Calculated properties

RPBE+D4 gives diffusion of Mo atoms in bulk Mo (remark: the same calculation in r2SCAN missed its lab check; its dispersion energy is unsure) a migration barrier of the Mo vacancy of 1.16 eV.